Calculated properties

orthorhombic URuB$_{4}$ (Cmmm), uniaxially strained by +1% along [001] by MS-B86bl -> N(E) within ~0.4 eV of E$_{F}$ 0.913 states/eV per atom, strain energy 1.158 meV per atom, σ$_{uniaxial}$ (tensile > 0) 3.615 GPa
Ti8Al4CN3 (P-3m1), -3% uniaxial strain along [1-100], other dimensions held by r2SCAN -> N(E) within ~0.4 eV of E$_{F}$ 0.411 states/eV per atom, strain energy 13.15 meV per atom, σ$_{uniaxial}$ (tensile > 0) -10.88 GPa
monoclinic Pt$_{2}$Ge$_{2}$TeSe (P2$_{1}$), +2% strain along the [010] axis, no transverse cell relaxation by GW (G₀W₀@HSE06) -> calculated bandgap 0.78 eV
tetragonal HfPdCo (I4mm) by LDA -> N(E) within ~0.2 eV of E$_{F}$ 1.285 states/eV per atom, average Fermi velocity 1.761 10⁵ m/s, DOS spin polarization near E$_{F}$ -41.59 %, highest spin moment of any atom 0.912 μB
MnP-type ZrTe, pressurized to 1 GPa by HSE06 -> calculated bandgap 0.00 eV
orthorhombic TiMoSe$_{4}$ (Cmm2) by N12-SX -> calculated bandgap 0.00 eV
cubic BaSrCrNbO$_{6}$ (F$\bar{4}$3m), ferromagnetically ordered by LDA -> highest spin moment of any atom 2.474 μB
monoclinic Cd$_{3}$S$_{2}$Te (Cc) by PBEsol (remark: doubtful: it relaxed to a cell whose proportions differ from the given one's by over 8%) -> formation energy per atom -0.52 eV atom⁻¹
rhombohedral Sn$_{4}$SO$_{7}$ (R3), +3% [0001]/[1$\bar{1}$00] shear strain by PET-OMat-S+D3(BJ) (machine-learned potential) -> strain energy 2.708 meV per atom, shearing stress 2.326 GPa
monoclinic RbInI$_{4}$O$_{12}$ (C2) by MACE-MPA-0 (machine-learned potential) -> formation energy per atom -0.88 eV atom⁻¹
hexagonal HfNiGa (P$\bar{6}$2m), uniaxially strained by +3% along [0001] by r2SCAN -> calculated bandgap 0.00 eV
rhombohedral Y$_{4}$N$_{3}$ (R$\bar{3}$m), pressurized to 4 GPa by r2SCAN -> mean atomic volume 16.8 A^3/atom